At the DFT (PBEsol) level, Al<sub>2</sub>H<sub>7</sub>K in P4/mmm, no. 123 shows a formation energy of -0.10 eV/atom.

According to r²SCAN0, Ba<sub>2</sub>Cl<sub>6</sub>Ra in Immm, no. 71 has a formation energy of -3.00 eV/atom.

According to DFT (r2SCAN), Ga<sub>3</sub>Zr in P6<sub>3</sub>/mmc, no. 194 has a formation energy of -0.39 eV/atom.

At the DFT (PBE) level, AgCl<sub>4</sub>Cs in C2/c, no. 15 shows a formation energy of -0.95 eV/atom.

At the DFT (r2SCAN) level, Ga<sub>4</sub>Ge<sub>3</sub>Ni<sub>3</sub> in Im-3m, no. 229 shows a formation energy of -0.10 eV/atom.

At the DFT (r2SCAN) level, Co<sub>2</sub>Rh<sub>3</sub>V<sub>11</sub> in P-4m2, no. 115 shows a formation energy of -0.27 eV/atom.

According to DFT (r2SCAN), Li<sub>9</sub>MoO<sub>32</sub>Tc<sub>7</sub> in Cm, no. 8 has a formation energy of -1.83 eV/atom.

At the DFT (r2SCAN) level, I<sub>11</sub>Mo<sub>2</sub>Rb<sub>2</sub>Tl<sub>3</sub> in Cm, no. 8 shows a formation energy of -0.78 eV/atom.